First-principles data

Calculations on the (001) surface of Ti5Nb2 (space group C2/c) (10.7 Å film) with HSE06 hybrid DFT (remark: doubtful: the cells may differ in a second way, such as a distortion that only some of them made, so their differences needn't come from the stated change) yield a work function φ of 3.5 eV.